Q: What does GGA-PBEsol give for BeZnSTe (No. 8) (biaxial ε∥ = +1.6%, (001) plane)?
A: The hole mass (harmonic mean over directions) is 0.316 m_e, the energy relative to the unstrained cell is 3.341 meV/atom and the mean in-plane stress, positive in tension is 1.776 GPa.

Q: What does GGA-PBEsol give for fluorite-type tin dioxide (at the lattice parameters of ZrO2)?
A: The hole mass (harmonic mean over directions) is 1.041 m_e.

Task: estimate the GGA-PBEsol result for the calcium lead zirconium oxide CaPbZr2O6 (No. 25) (2.5 GPa) (remark: doubtful).
Answer: hole mass (harmonic mean over directions) 2.342 m_e

Q: What does GGA-PBE give for yttrium niobate (No. 65)?
A: The hole mass (harmonic mean over directions) is 2.360 m_e.

Q: What does GGA-PBEsol give for cesium lead iodide (No. 221) (at the lattice parameters of CsPbBr3)?
A: The hole mass (harmonic mean over directions) is 0.033 m_e.

Q: What does GGA-PBE give for BaSrHfZrO6 (P2/m) (at 4 GPa)?
A: The hole mass (harmonic mean over directions) is 1.272 m_e.

Q: What does GLLB-SC give for In2AlP3 (P3m1) (-0.8% uniaxial strain along [0001])?
A: The hole mass (harmonic mean over directions) is 0.257 m_e.

Q: What does DFT-LDA give for hafnium silicate (No. 69) (remark: doubtful)?
A: The hole mass (harmonic mean over directions) is 1.721 m_e.

Q: What does r²SCAN give for a 2D form of ordered W0.5Mo0.5S2 (+2% in-plane uniaxial strain perpendicular to the shortest lattice vector, other dimensions fixed)?
A: The hole mass (harmonic mean over directions) is 2.039 m_e, the energy relative to the unstrained cell is 5.006 meV/atom and the uniaxial stress, positive in tension is 2.784 N/m.

Q: What does optB88-vdW give for HgTiCO (No. 156)?
A: The hole mass (harmonic mean over directions) is 1.650 m_e.

Task: estimate the GLLB-SC result for Be3Zn3S4Se2 (Cm) (+1% uniaxial strain along [001], other dimensions held).
Answer: hole mass (harmonic mean over directions) 0.459 m_e

Q: What does r²SCAN give for NaAg7O4 (R-3m)?
A: The hole mass (harmonic mean over directions) is 0.625 m_e.